First-principles data

2H-aluminium nitride, nearest-neighbor Sc_Al–Ti_Al pair, lowest formation energy configuration for each q
functional: DD-r²SCAN
remark: not checked against measurements
lowest of the three principal elastic dipole components, charge +1, Fermi level pinned to the VBM (positive = lattice dilation): 12.7 eV
middle eigenvalue of the elastic dipole tensor, charge state +1, E_F at the valence band maximum (positive for lattice expansion): 13.1 eV
largest principal value of the elastic dipole tensor in charge state +1 with the Fermi level at the VBM (positive for lattice expansion): 14.2 eV

4H-SiC [P63mc], Ge on Si's site next to a vacancy of C, in its lowest form at each charge
functional: DFT-r2SCAN
remark: not checked against measurements
lowest of the three principal elastic dipole components, charge +2, Fermi level pinned to the VBM (positive = lattice dilation): -0.9 eV
middle eigenvalue of the elastic dipole tensor, charge state +2, E_F at the valence band maximum (positive for lattice expansion): 3.5 eV
largest principal value of the elastic dipole tensor in charge state +2 with the Fermi level at the VBM (positive for lattice expansion): 6.9 eV

monoclinic zirconium(IV) oxide, nearest-neighbor Cl_O–Sr_Zr pair, lowest formation energy configuration for each q
functional: DFT-r2SCAN
remark: the supercell may bias an open shell's anisotropy; unreliable, as a carrier is only weakly bound; not checked against measurements
lowest of the three principal elastic dipole components, charge -2, Fermi level pinned to the VBM (positive = lattice dilation): 12.1 eV
middle eigenvalue of the elastic dipole tensor, charge state -2, E_F at the valence band maximum (positive for lattice expansion): 27.7 eV
largest principal value of the elastic dipole tensor in charge state -2 with the Fermi level at the VBM (positive for lattice expansion): 36.9 eV

monoclinic HfO2 [P21/c], Sr on Hf's site next to W on Hf's site, in its lowest form at each charge
functional: DFT-HSE06
remark: not checked against measurements
lowest principal elastic dipole moment at charge 0 (positive sign: defect expands the lattice): 5.8 eV
median of the three elastic dipole tensor eigenvalues for the defect with charge 0 (positive when the crystal tends to expand): 12.1 eV
largest principal value of the elastic dipole tensor in charge state 0 (positive for lattice expansion): 15.2 eV

rutile germanium(IV) oxide [No. 136], Tc_Ge, lowest formation energy configuration for each q
functional: DD-r²SCAN
remark: the supercell may bias an open shell's anisotropy; not checked against measurements
lowest principal elastic dipole moment at charge 0 (positive sign: defect expands the lattice): 7.4 eV
median of the three elastic dipole tensor eigenvalues for the defect with charge 0 (positive when the crystal tends to expand): 10.8 eV
largest principal value of the elastic dipole tensor in charge state 0 (positive for lattice expansion): 15.1 eV

tetragonal hafnium(IV) silicate [No. 141], nearest-neighbor F_O–N_O pair, lowest formation energy configuration for each q
functional: DFT-HSE06
remark: the supercell may bias an open shell's anisotropy; not checked against measurements
lowest of the three principal elastic dipole components, charge +1, Fermi level pinned to the VBM (positive = lattice dilation): -0.4 eV
middle eigenvalue of the elastic dipole tensor, charge state +1, E_F at the valence band maximum (positive for lattice expansion): 6.2 eV
largest principal value of the elastic dipole tensor in charge state +1 with the Fermi level at the VBM (positive for lattice expansion): 11.2 eV

zircon-type ZrSiO₄, Liᵢ, lowest-energy state along the hop path
functional: DFT-r2SCAN
remark: not checked against measurements
lowest of the three principal elastic dipole components, charge +1, Fermi level pinned to the VBM (positive = lattice dilation): 1.7 eV
middle eigenvalue of the elastic dipole tensor, charge state +1, E_F at the valence band maximum (positive for lattice expansion): 6.0 eV
largest principal value of the elastic dipole tensor in charge state +1 with the Fermi level at the VBM (positive for lattice expansion): 7.4 eV

diamond cubic elemental silicon [No. 227], nearest-neighbor Zn_Si–Feᵢ pair, lowest formation energy configuration for each q
functional: DFT-r2SCAN
lowest principal elastic dipole moment at charge 0 (positive sign: defect expands the lattice): 1.3 eV
median of the three elastic dipole tensor eigenvalues for the defect with charge 0 (positive when the crystal tends to expand): 2.6 eV
largest principal value of the elastic dipole tensor in charge state 0 (positive for lattice expansion): 5.1 eV

cubic calcium difluoride [No. 225], nearest-neighbor Va_Ca–Fᵢ pair, lowest formation energy configuration for each q
functional: DFT-r2SCAN
remark: the supercell may bias an open shell's anisotropy; not checked against measurements
lowest of the three principal elastic dipole components, charge -2, Fermi level pinned to the VBM (positive = lattice dilation): 8.7 eV
middle eigenvalue of the elastic dipole tensor, charge state -2, E_F at the valence band maximum (positive for lattice expansion): 12.9 eV
largest principal value of the elastic dipole tensor in charge state -2 with the Fermi level at the VBM (positive for lattice expansion): 12.9 eV

cubic boron monoarsenide [No. 216], Ptᵢ, lowest-energy state along the hop path
functional: DFT-PBEsol
remark: not checked against measurements
lowest principal elastic dipole moment at charge 0 (positive sign: defect expands the lattice): 15.8 eV
median of the three elastic dipole tensor eigenvalues for the defect with charge 0 (positive when the crystal tends to expand): 18.9 eV
largest principal value of the elastic dipole tensor in charge state 0 (positive for lattice expansion): 26.0 eV

rhombohedral lanthanum aluminium oxide, Cᵢ, lowest-energy state along the hop path
functional: DFT-r2SCAN
remark: rough, as the host's stress is far from linear; a rival form or path lies close; not checked against measurements
lowest of the three principal elastic dipole components, charge -2, Fermi level pinned to the VBM (positive = lattice dilation): 15.0 eV
middle eigenvalue of the elastic dipole tensor, charge state -2, E_F at the valence band maximum (positive for lattice expansion): 23.6 eV
largest principal value of the elastic dipole tensor in charge state -2 with the Fermi level at the VBM (positive for lattice expansion): 32.8 eV

monoclinic gallium sesquioxide, nearest-neighbor N_O–Sn_Ga pair, lowest formation energy configuration for each q
functional: DD-r²SCAN
remark: the supercell may bias an open shell's anisotropy; not checked against measurements
lowest of the three principal elastic dipole components, charge +1, Fermi level pinned to the VBM (positive = lattice dilation): 8.0 eV
middle eigenvalue of the elastic dipole tensor, charge state +1, E_F at the valence band maximum (positive for lattice expansion): 10.2 eV
largest principal value of the elastic dipole tensor in charge state +1 with the Fermi level at the VBM (positive for lattice expansion): 12.3 eV

quartz (silicon(IV) oxide) [No. 154], nearest-neighbor Hf_Si–Zr_Si pair, lowest formation energy configuration for each q
functional: DD-r²SCAN
remark: the pair may not be bound; not checked against measurements
lowest principal elastic dipole moment at charge 0 (positive sign: defect expands the lattice): 5.2 eV
median of the three elastic dipole tensor eigenvalues for the defect with charge 0 (positive when the crystal tends to expand): 5.9 eV
largest principal value of the elastic dipole tensor in charge state 0 (positive for lattice expansion): 16.6 eV

wurtzite gallium mononitride, nearest-neighbor Mn_Ga–Fᵢ pair, lowest formation energy configuration for each q
functional: DD-r²SCAN
remark: not checked against measurements
lowest of the three principal elastic dipole components, charge -1, Fermi level pinned to the VBM (positive = lattice dilation): 8.8 eV
middle eigenvalue of the elastic dipole tensor, charge state -1, E_F at the valence band maximum (positive for lattice expansion): 11.7 eV
largest principal value of the elastic dipole tensor in charge state -1 with the Fermi level at the VBM (positive for lattice expansion): 15.1 eV

anatase TiO2 [I41/amd], interstitial N, in the lowest form on its migration path
functional: DFT-PBEsol
remark: not checked against measurements
lowest of the three principal elastic dipole components, charge -1, Fermi level pinned to the VBM (positive = lattice dilation): 2.6 eV
middle eigenvalue of the elastic dipole tensor, charge state -1, E_F at the valence band maximum (positive for lattice expansion): 4.3 eV
largest principal value of the elastic dipole tensor in charge state -1 with the Fermi level at the VBM (positive for lattice expansion): 6.0 eV

zinc-blende GaSb [F-43m], vacancy of Ga, in its lowest form at each charge
functional: DFT-HSE06
remark: the spin is unsure; not checked against measurements
lowest of the three principal elastic dipole components, charge -1, Fermi level pinned to the VBM (positive = lattice dilation): -9.8 eV
middle eigenvalue of the elastic dipole tensor, charge state -1, E_F at the valence band maximum (positive for lattice expansion): -9.8 eV
largest principal value of the elastic dipole tensor in charge state -1 with the Fermi level at the VBM (positive for lattice expansion): -3.2 eV

α-germanium, nearest-neighbor C_Ge–Sn_Ge pair, lowest formation energy configuration for each q
functional: DFT-r2SCAN
lowest principal elastic dipole moment at charge 0 (positive sign: defect expands the lattice): -7.6 eV
median of the three elastic dipole tensor eigenvalues for the defect with charge 0 (positive when the crystal tends to expand): -7.6 eV
largest principal value of the elastic dipole tensor in charge state 0 (positive for lattice expansion): -6.4 eV

zinc-blende GaAs [F-43m], C on As's site next to Ga on As's site, in its lowest form at each charge
functional: HSEsol
remark: the spin is unsure
lowest of the three principal elastic dipole components, charge -1, Fermi level pinned to the VBM (positive = lattice dilation): -16.2 eV
middle eigenvalue of the elastic dipole tensor, charge state -1, E_F at the valence band maximum (positive for lattice expansion): -7.9 eV
largest principal value of the elastic dipole tensor in charge state -1 with the Fermi level at the VBM (positive for lattice expansion): -4.6 eV

beta-trisilicon tetranitride [No. 176], nearest-neighbor C_Si–Hf_Si pair, lowest formation energy configuration for each q
functional: DFT-HSE06
remark: the supercell may bias an open shell's anisotropy; not checked against measurements
lowest of the three principal elastic dipole components, charge -1, Fermi level pinned to the VBM (positive = lattice dilation): -1.4 eV
middle eigenvalue of the elastic dipole tensor, charge state -1, E_F at the valence band maximum (positive for lattice expansion): 1.1 eV
largest principal value of the elastic dipole tensor in charge state -1 with the Fermi level at the VBM (positive for lattice expansion): 28.8 eV

cubic zinc telluride, nearest-neighbor Va_Te–Hᵢ pair, lowest formation energy configuration for each q
functional: DD-r²SCAN
remark: not checked against measurements
lowest of the three principal elastic dipole components, charge +1, Fermi level pinned to the VBM (positive = lattice dilation): -5.7 eV
middle eigenvalue of the elastic dipole tensor, charge state +1, E_F at the valence band maximum (positive for lattice expansion): 2.4 eV
largest principal value of the elastic dipole tensor in charge state +1 with the Fermi level at the VBM (positive for lattice expansion): 2.9 eV

cubic yttrium sesquioxide [No. 206], nearest-neighbor Ge_Y–Va_O pair, lowest formation energy configuration for each q
functional: DFT-r2SCAN
remark: not checked against measurements
lowest of the three principal elastic dipole components, charge +1, Fermi level pinned to the VBM (positive = lattice dilation): -9.5 eV
middle eigenvalue of the elastic dipole tensor, charge state +1, E_F at the valence band maximum (positive for lattice expansion): -5.2 eV
largest principal value of the elastic dipole tensor in charge state +1 with the Fermi level at the VBM (positive for lattice expansion): -2.8 eV

zinc-blende indium monophosphide [No. 216], Sbᵢ, lowest-energy state along the hop path
functional: DFT-r2SCAN
remark: a rival form or path lies close; this method missed its lab check
lowest of the three principal elastic dipole components, charge +1, Fermi level pinned to the VBM (positive = lattice dilation): 9.2 eV
middle eigenvalue of the elastic dipole tensor, charge state +1, E_F at the valence band maximum (positive for lattice expansion): 15.9 eV
largest principal value of the elastic dipole tensor in charge state +1 with the Fermi level at the VBM (positive for lattice expansion): 23.4 eV

corundum (aluminum(III) oxide), nearest-neighbor Y_Al–Oᵢ pair, lowest formation energy configuration for each q
functional: DFT-r2SCAN
remark: the supercell may bias an open shell's anisotropy; not checked against measurements
lowest of the three principal elastic dipole components, charge +2, Fermi level pinned to the VBM (positive = lattice dilation): 31.2 eV
middle eigenvalue of the elastic dipole tensor, charge state +2, E_F at the valence band maximum (positive for lattice expansion): 36.9 eV
largest principal value of the elastic dipole tensor in charge state +2 with the Fermi level at the VBM (positive for lattice expansion): 49.0 eV

wurtzite zinc monoxide [No. 186], nearest-neighbor Ag_Zn–Hᵢ pair, lowest formation energy configuration for each q
functional: DD-r²SCAN
remark: not checked against measurements
lowest principal elastic dipole moment at charge 0 (positive sign: defect expands the lattice): 12.0 eV
median of the three elastic dipole tensor eigenvalues for the defect with charge 0 (positive when the crystal tends to expand): 12.1 eV
largest principal value of the elastic dipole tensor in charge state 0 (positive for lattice expansion): 12.5 eV